Computed values

PBEsol gives tetragonal YPO4 a highest phonon at Γ with LO-TO splitting of 1159 cm⁻¹.